Calculated properties

With r²SCAN+rVV10, we obtain for a free-standing (110) slab of tetragonal (P42/nmc) HfO$_2$ with 6 cation layers (hkl for a 3.6 × 3.6 × 5.2 Å cell, 2×1 in-plane cell, bare, symmetry enforced) (remark: the same calculation in HSE06 missed its lab check; keeps its phase only while its symmetry is held; the k-mesh can miss a band edge) an ionization energy from the bulk VBM averaged over both surfaces of 8.30 eV. With r²SCAN+rVV10, we obtain for the etch reaction SnF4(s) + H(Me2amd)(g) → SnF3(Me2amd)(g) + HF(g) (Me2amd = N,N'-dimethylacetamidinate) of SnF$_4$ in its bulk form (I4/mmm) an overall energy of reaction per atom etched of 1.46 eV. Calculations on the transformation of Si(OH)$_3$(OGa(OH)$_2$(H$_2$O)) into Si(OH)$_4$ and GaCl(OH)$_2$(H$_2$O) by reaction with HCl under aqueous conditions (pure water as a continuum only, non-dissociated solutes at 1 mol/L) with LC-ωPBE-D3(BJ)/SMD//B3LYP-D4 (remark: checked against only a few measurements) yield a ΔG of reaction (25 °C) of -51.0 kJ/mol. With HSE06 (partly with r²SCAN force constants) + T-matrix and Boltzmann transport, we obtain for H replacing O ($\mathrm{H_{O}}$) in rutile tin dioxide (P4$_2$/mnm, no. 136) (+1 charge state, 1 × 10²⁰ defects per cm³, excluding scattering by free carriers, isotropic average) (remark: the same calculation in r2SCAN missed its lab check on dopants that give free carriers; the defect's scattering is probably a little low) a LTC at 300 K with the defect modelled solely by changes in interatomic force constants of 30.3 W/m·K.